DFT results

| Formula | Symmetry | Case | Method | V/N [A^3/atom] |
|---|---|---|---|---|
| LaScIn2O6 | R-3 | -0.8% uniaxial strain along [11-20] | SevenNet-l3i5+D3(BJ) (machine-learned potential) | 15.1 |
| ordered Ba0.5Sr0.5CuSi | P-3m1, No. 164 | - | DFT-HSE06 | 24.3 |
| Hg2Se3Zn | P3m1, No. 156 | at 2 GPa | DFT-r2SCAN | 26.2 |
| ordered In0.25Ga0.5Al0.25P | Cm, No. 8 | - | DFT-PBEsol | 21.4 |
| F3NSr3 | P21/m, No. 11 | - | DFT-PBEsol | 18.3 |
| AlSiTi | P-62m, No. 189 | - | SG4 | 14.8 |
| ordered Ba0.5Sr0.5CuGa | P-3m1, No. 164 | - | r2SCAN+SOC | 25.3 |
| Mg2N2Sr | P-3m1, No. 164 | +1% biaxial strain in the (0001) plane | DFT-r2SCAN | 14.5 |
| N2TaY | P63/mmc, No. 194 | - | DFT-HSE06 | 11.9 |
| Au2GaMgZn | P3m1, No. 156 | - | vdW-DF2 | 21.2 |
| AlGaO6Zn3 | R3m, No. 160 | - | DFT (LDA) | 10.6 |
| BiF6K3 | R3, No. 146 | - | SCAN+rVV10 | 19.0 |
| CaGa2P4Si | I-42m, No. 121 | - | DFT-PBEsol | 21.8 |
| Ge2MgS2Se | Immm, No. 71 | - | DFT (LDA) | 19.1 |
| Pb3SSe2SnTe | Pmm2, No. 25 | - | DFT-r2SCAN | 30.1 |
| delafossite PdCoO2 | R-3m | -0.8% biaxial strain in the (10-10) plane | DFT-r2SCAN | 10.1 |